PET-OMat-S (machine-learned potential) gives trigonal Hf2TiCr3C2 in P3m1, no. 156 a bulk modulus of 148 GPa.